Simulation summary

Mg3Sn [Pm-3m] was studied in PET-MAD-S 1.6 (machine-learned potential), where its enthalpy of formation equals -0.15 eV per atom.